{"formula": "stannite-type CuZn2InS4", "case": "uniaxially strained by +2.4% along [110], zero transverse strain", "xc": "HSE06", "calculated E_gap [eV]": 1.9}
{"formula": "HfRhNiCu", "sg": "Pmmm, orthorhombic", "case": "under biaxial strain of -1.6% in the (001) plane", "xc": "PET-OMat-S (machine-learned potential)", "remark": "without LO-TO splitting", "maximum zone-center phonon frequency (no LO-TO splitting) [cm-1]": 232}
{"formula": "Fe3Cu3Sb2As", "sg": "P-6, hexagonal", "xc": "PBEsol", "remark": "not the ground state", "magnetization M [Bohr magnetons per atom]": 0.8}
{"formula": "AuZn2Ga", "sg": "P4/mmm, tetragonal", "xc": "HISS", "lowest optical-branch frequency at the BZ center (negative for an imaginary mode) [cm-1]": 71.41}
{"formula": "RuPt", "sg": "P4/mmm, tetragonal", "case": "+3.6% [100]/[001] shear strain", "xc": "HSE06", "remark": "without LO-TO splitting", "maximum zone-center phonon frequency (no LO-TO splitting) [cm-1]": 217}
{"formula": "NiPt2Te6", "sg": "R-3, rhombohedral", "xc": "PBEsol", "longitudinal sound velocity vl (polycrystalline) [km s⁻¹]": 3.434, "polycrystalline transverse sound velocity [km s⁻¹]": 1.921, "Debye temperature from elastic wave velocities [K]": 222.4}
{"formula": "B3GaP4", "sg": "P3m1", "xc": "HSE06", "remark": "doubtful", "calculated direct gap Eg,dir [eV]": 1.496}
{"formula": "Cs2HOCl", "sg": "P21/m", "xc": "MACE-MPA-0 (machine-learned potential)", "polycrystalline shear modulus in the Voigt-Reuss-Hill approximation [GPa]": 5.63, "modulus of elasticity (Hill average) [GPa]": 14.67, "Poisson's ratio (Voigt–Reuss–Hill average)": 0.304, "longitudinal sound velocity vl (polycrystalline) [km s⁻¹]": 2.378, "polycrystalline transverse sound velocity [km s⁻¹]": 1.261, "Debye temperature from elastic wave velocities [K]": 135.2}
{"formula": "Sc4O", "sg": "Pm-3m, cubic", "xc": "MACE-MPA-0 (machine-learned potential)", "remark": "without LO-TO splitting", "maximum zone-center phonon frequency (no LO-TO splitting) [cm-1]": 302}
{"formula": "TaNb2W2Mo", "sg": "Cmmm, orthorhombic", "xc": "PET-OMAD-S (machine-learned potential)", "mean atomic volume [A^3/atom]": 16}
{"formula": "BaPtSn2Si", "sg": "I4mm, tetragonal", "xc": "r2SCAN", "remark": "without LO-TO splitting", "maximum zone-center phonon frequency (no LO-TO splitting) [cm-1]": 314}
{"formula": "ZrSe5", "sg": "Cmcm", "xc": "SCAN+rVV10", "calculated E_gap [eV]": 0.0}
{"formula": "ScCo2Ag", "sg": "P4/mmm, tetragonal", "xc": "LDA", "mean atomic volume [A^3/atom]": 13}
{"formula": "RbBa2TlI6", "sg": "R3, rhombohedral", "xc": "PBEsol", "mean atomic volume [A^3/atom]": 51}
{"formula": "Nb2Ge3", "sg": "I4/mmm", "xc": "r2SCAN+SOC", "calculated E_gap [eV]": 0.0}
{"formula": "ordered Cd0.25Hg0.25Zn0.5S", "sg": "R3m, rhombohedral", "xc": "LDA", "hole eff. mass (directional harmonic avg.) [m0]": 0.251}
{"formula": "wolframite-type InVO4", "case": "under biaxial strain of -0.75% in the (100) plane", "xc": "PBEsol", "energy difference ΔE with respect to the unstrained lattice [meV atom⁻¹]": 0.932, "⟨σ∥⟩ (tension positive) [GPa]": -1.824}
{"formula": "CdSnTeO6", "sg": "P312, trigonal", "xc": "BEEF-vdW", "hole eff. mass (directional harmonic avg.) [m0]": 4.322, "polycrystalline shear modulus in the Voigt-Reuss-Hill approximation [GPa]": 42.84, "modulus of elasticity (Hill average) [GPa]": 112.5, "C11 [GPa]": 224.2, "C12 [GPa]": 109.7}
{"formula": "ScSb3SeTe5", "sg": "R3m", "xc": "r2SCAN+D3(BJ)", "calculated E_gap [eV]": 0.3}
{"formula": "ordered Mg0.4Cd0.6S0.6Se0.4", "sg": "R3m, rhombohedral", "case": "under biaxial strain of +3% in the (0001) plane", "xc": "OFR2", "mean atomic volume [A^3/atom]": 26}
{"formula": "MnPt2Ga", "sg": "Fm-3m, cubic", "xc": "HSEsol", "calculated E_gap [eV]": 0.0}
{"formula": "ordered In0.6Al0.4P0.4As0.6", "sg": "R3m, rhombohedral", "xc": "PBEsol", "lowest optical-branch frequency at the BZ center (negative for an imaginary mode) [cm-1]": 34.47}
{"formula": "LaCuSn", "sg": "P63mc, hexagonal", "xc": "r2SCAN", "remark": "doubtful: this method may have relaxed the cell to another structure than the given one", "C33 [GPa]": 86.56, "C44 [GPa]": 45.16}
{"formula": "Li6NI3", "sg": "P-3m1, trigonal", "xc": "PBEsol", "C13 [GPa]": 14.44, "C33 [GPa]": 54.66, "C44 [GPa]": 20.06, "Poisson's ratio (Voigt–Reuss–Hill average)": 0.248, "longitudinal sound velocity vl (polycrystalline) [km s⁻¹]": 3.754, "polycrystalline transverse sound velocity [km s⁻¹]": 2.173}